Simulation summary

Within r2SCAN meta-GGA, LaTiO2N (I212121) is found to have a density of 6.29 g/cm³, an energy above competing phases of -4 meV/atom and a cohesive energy of 6.81 eV/atom.